| Crystal | Symmetry | Case | Theory | Surface energy σ [J m-2] |
|---|---|---|---|---|
| monoclinic IrNi5 | C2/m | (110) surface plane, 12.8 Å film | MACE-MPA-0 (machine-learned potential) | 2.46 |